Formula; Symmetry; Case; Method; Result; measured
LiTi2Ir3; P4/mmm; -; r²SCAN; "ρ 13.48 g cm⁻³; E_hull (compound itself excluded from the hull) -9 meV atom⁻¹; crystal binding energy relative to isolated atoms 6.21 eV atom⁻¹; Fermi-level density of states 0.30 per eV per atom"; -
VBO4; #82; -; r²SCAN+U; heat of formation -2.4 eV atom⁻¹; -
InHf3N2(0001); #194; slab: large; RPBE; E_ad of H using RPBE -1.20 eV; -
Nd4GeS3; #139; -; r²SCAN+rVV10; "ρ 6.26 g cm⁻³; E_hull (compound itself excluded from the hull) -8 meV atom⁻¹; Fermi-level density of states 0.31 per eV per atom"; -
SrPd2Tl2; #62; -; r²SCAN; bulk modulus B_0 63 GPa; -
InVO4; I41/amd; -; r²SCAN; "ρ 5.20 g cm⁻³; E_hull (compound itself excluded from the hull) 61 meV atom⁻¹; crystal binding energy relative to isolated atoms 5.29 eV atom⁻¹"; InVO4 (phase not stated): density = 4.61 g/cm³ (crystalline phase)
Lu2Pt; #62; -; r²SCAN; heat of formation -1.1 eV atom⁻¹; -
Ba16PrAg8Sc7O32(111); #139; -; r²SCAN; surface energy per unit area 0.8 J/m²; -
MnIr2; #141; ion: Ir, by: vacancy, directions: 1; r²SCAN (on a learned potential's structures, which DFT didn't relax again where its forces were small, with any size correction from that potential's own relaxations); diffusion barrier of iridium vacancies along the easiest route 2.07 eV; -
Ga2TeS2; I41md; -; r²SCAN; "ρ 4.22 g cm⁻³; E_hull (compound itself excluded from the hull) -22 meV atom⁻¹; crystal binding energy relative to isolated atoms 3.47 eV atom⁻¹"; -
Y2RuAg; P4/mmm; -; r²SCAN; total magnetic moment per atom 0.0 μ_B/atom; -
Fe2Ga2S5; P-3m1; scheme: MBD-FI, parts: layers; HSE06 without dispersion (on r²SCAN+rVV10's structures); HSE06 exfoliation energy without dispersion correction -3.2 meV/Å^2; -
Ca2Pd4Al3; #64; -; r²SCAN; heat of formation -0.8 eV atom⁻¹; -
KAlMo2O8; P-3m1; (0001) surface; band alignment (HSE06, as a correction to r²SCAN+rVV10); "minimum band offset relative to CdTe (HSE06) 1.72 eV; hole barrier height Φ_h from CdTe (HSE06, most stable facet) 1.72 eV; conduction-band discontinuity with respect to CdTe (HSE06 hybrid functional, lowest-energy surface) 2.11 eV"; -
Ba3ZnO4; R-3c; -; HSE; mean atomic volume 19 Å3/atom; -
LuScRh2(211); #225; -; r²SCAN; workfunction 3.3 eV; -
Sc2GeTe4; #166; -; r²SCAN; calculated direct band gap 1.22 eV; -
Zr4VNi4P4; #87; -; r²SCAN; bulk modulus B_0 187 GPa; -
Ba15CaO4F24; #8; -; PBE0; heat of formation -3.8 eV atom⁻¹; -
NbTeSe; #11; -; r²SCAN+rVV10; heat of formation -0.7 eV atom⁻¹; -
Cu2HgSnTeS3; Cm; -; r²SCAN; "ρ 5.95 g cm⁻³; E_hull (compound itself excluded from the hull) 70 meV atom⁻¹; crystal binding energy relative to isolated atoms 3.14 eV atom⁻¹"; -
CaPd5(21-30); #191; -; r²SCAN; workfunction 4.1 eV; -
Y5ScN6; C2/m; (131) surface; r²SCAN; valence band maximum below the vacuum level 3.3 eV; -
Rh26Pd39C; #148; spin-paired calculation; r²SCAN; "ρ 12.00 g cm⁻³; crystal binding energy relative to isolated atoms 4.64 eV atom⁻¹; Fermi-level density of states 1.78 per eV per atom"; -